Simulation summary

## amorphous InGaZnO4, O atom (bonded to 3 In; 1.56 Å from the defect) at an O vacancy holding two H (charge +2; as one H on metal and a hydroxyl; the missing O was bonded to 1 In, 1 Ga and 1 Zn; nearest metals Zn at 1.9 Å, Ga at 2.0 Å, In at 2.5 Å, Ga at 2.7 Å and Ga at 3.1 Å)
r2SCAN results
remark: not checked against measurements; a learned potential made the glass; without the cell's charged background, about 0.2 eV higher per unit of positive charge; with the core hole its sign may differ
initial-state O 1s binding-energy shift (relative to its element's mean in the defect-free film): -0.38 eV
initial-state O 1s binding-energy shift (relative to the same atom without the defect): 0.50 eV

## amorphous mixed oxide of indium, gallium and zinc in the atomic proportions 3:1:2, O atom (neighbours Ga at 1.82 Å (which has 4 O), Ga at 1.84 Å (4 O), In at 2.27 Å (6 O)), defect-free, quenched sample 4
r2SCAN results
remark: not checked against measurements; a learned potential made the glass
initial-state O 1s binding-energy shift (relative to its element's mean in the defect-free film): 0.31 eV